According to HISS, Ga4SiGeSe2 [I-4] has a polycrystalline longitudinal elastic wave velocity vl of 5.020 km s⁻¹, a polycrystalline transverse sound velocity of 2.917 km s⁻¹ and a Debye temperature from elastic constants of 338.0 K.
According to rev-vdW-DF2+U, Mg2Hg3S4Se [R3m] has a calculated band gap Eg of 0.00 eV.
At the LDA level, tetragonal MoCs₂OI₅ [I4mm, no. 107] (remark: not the ground state) shows a magnetic moment of 0.11 μ_B/atom.
At the PBEsol level, monoclinic CuAgN₂ [C2/m, no. 12] shows an average volume per atom of 11.1 Å³ per atom.
According to r2SCAN0, Au4Sn2Se3STe2 [P1] has a calculated band gap Eg of 2.34 eV.
According to PBEsol+SOC, trigonal Mn₂TiO₆ [P3̄1m, no. 162] (remark: not the ground state) has a reciprocal of the direction-averaged inverse hole effective mass of 1.200 mₑ, a largest atomic spin magnetic moment of 2.623 μ_B and a max. abs. orbital moment on a single atom of 0.020 μ_B.
According to LDA, tetragonal CuSiP₂ [I4̄2d, no. 122] has a minimum optical phonon frequency ω_min at the Γ point (imaginary modes negative) of 99.54 1/cm.
According to Hartree-Fock, gamma-Ge₃N₄ (uniaxially strained by +2% along [001], zero transverse strain) has a calculated band gap Eg of 10.80 eV.
According to PBEsol, FeTe [P63/mmc] (on the lattice of PdTe) has a minimum optical phonon frequency ω_min at the Γ point (imaginary modes negative) of -94.57 1/cm.
According to vdW-DF-C09, CuSiO3 [Pmma] (-0.5% biaxial strain in the (001) plane) (remark: not the ground state) has a magnetic moment of 0.20 μ_B/atom.
At the PBEsol level, rutile IrO₂ (uniaxial strain ∥ [110]: +2%) shows an electron-phonon resistivity at 300 K of 8.7 μΩ cm. In experiments on unstrained IrO2 (P42/mnm), the resistivity is 50 μΩ cm (300 K).
According to vdW-DF-C09, trigonal BaSi2 [P-3m1] has a density of states within about 0.2 eV of the Fermi energy of 0.325 states/eV per atom and a mean Fermi speed of 5.831 10⁵ m/s.